We ran DD-PBE0 on HSE06 geometries on the Cu_Ga defect in GaP (charge -1, spin 1/2, about C1 symmetry, nucleus: P with 1 Cu at 2.30 Å and 3 Ga at 2.34 to 2.36 Å, 2.3 Å from the atom with the most spin) (remark: the isotropic part lacks core polarization) and found that its isotropic ³¹P hyperfine coupling a is 200 MHz and its axial ³¹P hyperfine coupling b (A∥ = a + 2b) is 75.0 MHz.
When a nearest-neighbor P_In–P_In pair in InP (charge +1, spin 1/2, about C1 symmetry, nucleus: P with 3 P at 2.18 to 2.26 Å, part of the defect, 2.63 Å from the atom with the most spin) is calculated with PBEsol on HSE06 geometries (remark: this charge is never the stable one; the isotropic part lacks core polarization; in a test radical the isotropic part was over 25% off the all-electron value), the isotropic ³¹P hyperfine coupling a is 1491 MHz and the axial ³¹P hyperfine coupling b (A∥ = a + 2b) is 52.1 MHz.